Calculated properties

InSe, free-standing 2D crystal, double layer, interlayer rotation 180°, Se–Se eclipsed across the interface by HSE06@PBE => E$_{vac}$ − E$_{VBM}$ 6.12 eV
Bi$_{2}$Se$_{3}$, free-standing 2D crystal, 2L, θ = 0°, Se aligned over a deeper Se atom by PBE+D3(BJ) => E$_{vac}$ − E$_{VBM}$ 5.55 eV
InGaSeTe, sheet by PBE+D3(BJ) (remark: doubtful) => E$_{vac}$ − E$_{VBM}$ 4.88 eV
SnS$_{2}$, free-standing 2D crystal, double layer, interlayer rotation 180°, S–S eclipsed across the interface by PBE+D3(BJ) => E$_{vac}$ − E$_{VBM}$ 6.75 eV
PbHgTe$_{2}$, free-standing 2D crystal by rev-vdW-DF2 => E$_{vac}$ − E$_{VBM}$ 5.39 eV
Bi2S3, sheet, two layers, parallel, S over Bi by PBE+D3(BJ) => E$_{vac}$ − E$_{VBM}$ 6.13 eV
AsSbSe2Te, sheet by PBE+D3 (remark: doubtful) => E$_{vac}$ − E$_{VBM}$ 5.26 eV
In$_{2}$SeS, free-standing 2D crystal by BLYP+D3(BJ) (remark: doubtful) => E$_{vac}$ − E$_{VBM}$ 5.78 eV